Simulation summary

Na2Ti8RuVO22 (P1, #1) by r2SCAN+U => volume 10.9 Å3/atom
HfMo3O6 (hafnium molybdenum oxide) (R-3, #148) by r2SCAN => ΔEf -2.30 eV atom⁻¹
Mn3AlAs3 (C2221) by r2SCAN+rVV10 => volume 21.1 Å3/atom
BeGa2Te2 (P-3m1) by r2SCAN+rVV10 => net spin moment 0.00 μ_B/atom
MgGaAl2ZrN5 (R3m, #160) by r2SCAN => net spin moment 0.00 μ_B/atom
Ti4CoC2 (titanium cobalt carbide) (Cmcm, #63) by r2SCAN => maximum local magnetic moment 0.62 Bohr magnetons, Js 0.00 T, unsigned degree of spin polarisation at EF 0.00 %, energetic preference for ferromagnetism over the lowest-lying alternative ordering -4 meV per magnetic atom
calcium metasilicate-walstromite, (001) surface by r2SCAN => VBM depth below vacuum 6.59 eV
Fe2SiO4 (C2/m) by r2SCAN (remark: the magnetic order is undecided) => net spin moment 0.00 μ_B/atom
Au2Ir2Te5 (Pm) by r2SCAN+rVV10 => volume 23.8 Å3/atom
TiVN2 (titanium vanadium nitride) (Fd-3m, #227) by r2SCAN => ΔEf -1.61 eV atom⁻¹
LaCo2AlO5 (lanthanum cobalt aluminum oxide) (P21/c, #14) by r2SCAN+U => ΔEf -2.52 eV atom⁻¹
intermetallic Li2Co (R-3m, #166), (11-20) surface by r2SCAN => work function φ 2.80 eV